With strained cells' stresses (r²SCAN+rVV10), we obtain for MgBe₂Te₃ in Cc a longitudinal elastic modulus (AMSET input) of 88 GPa.
Calculations on Sr₂SbBr in R-3m (temperature: 900, bands: hse06, carriers: holes, doping: 19) with strained cells' stresses (r²SCAN+rVV10) yield a longitudinal elastic modulus (AMSET input) of 48 GPa.
Calculations on Cu₂ZnSiSe₄ in Pmn2₁ with strained cells' stresses (r²SCAN) yield a longitudinal elastic modulus (AMSET input) of 112 GPa.
Calculations on ScInS3 in I41/amd (temperature: 600, bands: hse06, carriers: electrons, doping: 19) with strained cells' stresses (r²SCAN) yield a longitudinal elastic modulus (AMSET input) of 90 GPa.
With strained cells' stresses (r²SCAN+U), we obtain for Zn₃Mo₂O₉ in P2₁/m a longitudinal elastic modulus (AMSET input) of 89 GPa.
With strained cells' stresses (r²SCAN+rVV10), we obtain for Bi₂MgTe₄ in R-3m a longitudinal elastic modulus (AMSET input) of 57 GPa.
With strained cells' stresses (r²SCAN), we obtain for GeO in P2₁2₁2₁ a longitudinal elastic modulus (AMSET input) of 55 GPa.
Calculations on Cu₂AlBSe₄ in I-4 (temperature: 900, carriers: electrons, doping: 19) with r2SCAN yield a longitudinal elastic modulus (AMSET input) of 136 GPa.
With strained cells' stresses (r²SCAN), we obtain for Zn₅SeS₄ in I-4m2 a longitudinal elastic modulus (AMSET input) of 122 GPa.
Calculations on PbLa₂Te₄ in C2/m with strained cells' stresses (r²SCAN+rVV10) yield a longitudinal elastic modulus (AMSET input) of 50 GPa.
Calculations on BaSrMgP₂ in Cmc2₁ with strained cells' stresses (r²SCAN+rVV10) yield a longitudinal elastic modulus (AMSET input) of 76 GPa.
Calculations on chalcopyrite AgInTe₂ with strained cells' stresses (r²SCAN+rVV10) yield a longitudinal elastic modulus (AMSET input) of 63 GPa.
With strained cells' stresses (r²SCAN), we obtain for Zn2SnGeP4 in I-4 a longitudinal elastic modulus (AMSET input) of 143 GPa.
Calculations on Sb₂TeS₂ in R3m with strained cells' stresses (r²SCAN+rVV10) yield a longitudinal elastic modulus (AMSET input) of 64 GPa.
With strained cells' stresses (r²SCAN), we obtain for BiRhSe in P2₁3 (temperature: 600, bands: hse06, carriers: holes, doping: 19) a longitudinal elastic modulus (AMSET input) of 195 GPa.
Calculations on wurtzite-derived BeSiN₂ with strained cells' stresses (r²SCAN) yield a longitudinal elastic modulus (AMSET input) of 484 GPa.
With strained cells' stresses (r²SCAN), we obtain for Cu2In2SiS6 in C2 (temperature: 600, bands: hse06, carriers: holes, doping: 19) a longitudinal elastic modulus (AMSET input) of 92 GPa.
Calculations on BaSiP2 in C2/c with strained cells' stresses (r²SCAN) yield a longitudinal elastic modulus (AMSET input) of 103 GPa.
With strained cells' stresses (r²SCAN), we obtain for Cu2MgSiS4 in Pmn21 a longitudinal elastic modulus (AMSET input) of 122 GPa.
With strained cells' stresses (r²SCAN), we obtain for AgAlSnSe4 in I-4 a longitudinal elastic modulus (AMSET input) of 52 GPa.
With strained cells' stresses (r²SCAN+rVV10), we obtain for Mg₂CdSe₃ in Cmc2₁ (temperature: 900, bands: hse06, carriers: holes, doping: 19) a longitudinal elastic modulus (AMSET input) of 73 GPa.
Calculations on cubic ScN with strained cells' stresses (r²SCAN) yield a longitudinal elastic modulus (AMSET input) of 438 GPa.
With strained cells' stresses (r²SCAN+rVV10), we obtain for HgCd₃S₄ in P-43m a longitudinal elastic modulus (AMSET input) of 83 GPa.
With strained cells' stresses (r²SCAN+rVV10), we obtain for Ba₃BiN in P6₃/mmc a longitudinal elastic modulus (AMSET input) of 51 GPa.